Within DFT-r2SCAN, SrAg2TiF8 (P2/m) is found to have a distance to the next valence band of 0.21 eV.
Ag2 O7 S2 (P-1) was studied in DFT-r2SCAN, where its distance to the next valence band equals 0.04 eV.
cubic double perovskite Sr₂CaWO₆ was studied in DFT-r2SCAN, where its distance to the next valence band equals 0.00 eV.
Within r2SCAN+rVV10, K1 Pa1 Pb1 S4 (Imma) is found to have a distance to the next valence band of 0.02 eV.
F7 O4 Y5 (C2) was studied in DFT-r2SCAN, where its distance to the next valence band equals 0.08 eV.
Within DFT-r2SCAN, O4 Rh1 Sb1 (Pnc2) is found to have a distance to the next valence band of 0.57 eV.
S3 Si1 Sr1 (C2/m) was studied in DFT-r2SCAN, where its distance to the next valence band equals 0.01 eV.
RbC4O2N2H3S (C2/m) was studied in DFT-r2SCAN, where its distance to the next valence band equals 0.41 eV.